DFT results

| Compound | Case | Method | Remark | E_f (q = -1) [eV] |
|---|---|---|---|---|
| N on O's site in amorphous Ga-Zn oxide (Ga:Zn = 1:2) | mean over 3 sites with 2 Ga + 2 Zn around the defect's anion, Fermi level at the conduction band minimum, against ½N2 and ½O2 | DFT-HSE06 | a learned potential made the glass; not checked against measurements, and a related check on crystals missed | 3.19 |